compound  symmetry  method  formation energy from the elements [eV/atom]
Sr7Sn(BO3)6  R-3  r2SCAN meta-GGA  -2.95
ThAl$_4$Si$_2$  Cmmm  r2SCAN meta-GGA  -0.24
LaCoNiAs$_2$  P4/nmm  r2SCAN meta-GGA  -0.83
YFeO$_3$  R$\bar{3}$c  r2SCAN+U  -2.80
Sc$_7$P$_3$  P6$_3$mc  r2SCAN meta-GGA  -1.06
Ta5Ge3  I4/mcm  r2SCAN meta-GGA  -0.42
BaGa$_2$O$_3$S  Imm2  HSE06 hybrid DFT  -2.08
MgCr2B6  Immm  r2SCAN meta-GGA  -0.24
Mg3ZnO4  I4/mmm  r2SCAN+rVV10  -2.69
NaInSe$_2$  R$\bar{3}$m  r2SCAN meta-GGA  -1.01
Hg$_2$Nb$_2$O$_7$  Fd$\bar{3}$m  r2SCANh  -2.01
aluminate sodalite Ca$_4$Al$_6$O$_{12}$Te  -  r2SCANh  -3.24
Lu$_3$Sb$_2$Se  Immm  r2SCAN meta-GGA  -1.42
V3WAl2C2  P3m1  r2SCAN+rVV10  -0.46
La2CdGe3  Pnma  r2SCAN meta-GGA  -0.77
Ni3Ga7  Im-3m  DFT (PBEsol)  -0.36